Calculated properties

Calculations on aluminum substituting for zinc in strontium zinc tungstate (Sr$_{2}$ZnWO$_{6}$) (#14) with r²SCAN with HSE06 band edges (remark: further charges may be stable; The perfect crystal gains by a distortion that a defect or a carrier set off in another calculation, so it is probably unstable at 0 K, and these numbers are for the undistorted form) yield a number of unpaired electrons in the +1 charge state of 0.00 and a number of unpaired electrons in the 0 charge state of 1.